Compound; Symmetry; Theory; Unit-cell edge length a [Å]; Lattice parameter b [Å]; Unit cell dimension c [Å]
KGaSnSe4; I222; vdW-DF-cx; 6.442; 8.110; 8.115